{"compound": "Ba2Ag3Zn", "space_group": "Fmmm, #69", "method": "DFT-r2SCAN", "⟨q_Bader⟩(Ba) [e]": 1.24, "⟨q_Bader⟩(Ag) [e]": -0.72, "⟨q_Bader⟩(Zn) [e]": -0.32}
{"compound": "Cr3Pd12Ag", "space_group": "P4/mmm, #123", "method": "DFT-r2SCAN", "⟨q_Bader⟩(Cr) [e]": 1.03, "⟨q_Bader⟩(Pd) [e]": -0.27, "⟨q_Bader⟩(Ag) [e]": 0.14}
{"compound": "Mg4NiAu2", "space_group": "R-3m", "method": "DFT-r2SCAN", "⟨q_Bader⟩(Mg) [e]": 1.56, "⟨q_Bader⟩(Ni) [e]": -1.02, "⟨q_Bader⟩(Au) [e]": -2.61}
{"compound": "Pd5AgGa", "space_group": "P4/mmm, #123", "method": "DFT-r2SCAN", "⟨q_Bader⟩(Pd) [e]": -0.17, "⟨q_Bader⟩(Ag) [e]": 0.15, "⟨q_Bader⟩(Ga) [e]": 0.71}
{"compound": "Tl2Hg3Br8", "space_group": "C2/m, #12", "method": "r2SCAN+rVV10", "⟨q_Bader⟩(Tl) [e]": 0.72, "⟨q_Bader⟩(Hg) [e]": 0.71, "⟨q_Bader⟩(Br) [e]": -0.45}
{"compound": "ThPu2C2", "space_group": "R-3m, #166", "method": "DFT-r2SCAN", "⟨q_Bader⟩(Th) [e]": 1.82, "⟨q_Bader⟩(Pu) [e]": 1.00, "⟨q_Bader⟩(C) [e]": -1.91}
{"compound": "C2H3N", "space_group": "Cmc21", "method": "r2SCAN+rVV10", "⟨q_Bader⟩(C) [e]": 0.51, "⟨q_Bader⟩(H) [e]": 0.11, "⟨q_Bader⟩(N) [e]": -1.35}
{"compound": "Eu2NH", "space_group": "R-3m, #166", "method": "DFT-r2SCAN", "⟨q_Bader⟩(Eu) [e]": 1.31, "⟨q_Bader⟩(N) [e]": -1.86, "⟨q_Bader⟩(H) [e]": -0.77}
{"compound": "Ca3CuAl3", "space_group": "C2/m", "method": "DFT-r2SCAN", "⟨q_Bader⟩(Ca) [e]": 1.32, "⟨q_Bader⟩(Cu) [e]": -1.99, "⟨q_Bader⟩(Al) [e]": -0.66}
{"compound": "YScRu2", "space_group": "Fm-3m", "method": "DFT-r2SCAN", "⟨q_Bader⟩(Y) [e]": 1.47, "⟨q_Bader⟩(Sc) [e]": 1.50, "⟨q_Bader⟩(Ru) [e]": -1.48}
{"compound": "La6AgGa2", "space_group": "Immm, #71", "method": "DFT-r2SCAN", "⟨q_Bader⟩(La) [e]": 0.80, "⟨q_Bader⟩(Ag) [e]": -1.76, "⟨q_Bader⟩(Ga) [e]": -1.51}
{"compound": "La3Mg2Ni4", "space_group": "C2/m, #12", "method": "DFT-r2SCAN", "⟨q_Bader⟩(La) [e]": 1.15, "⟨q_Bader⟩(Mg) [e]": 1.31, "⟨q_Bader⟩(Ni) [e]": -1.52}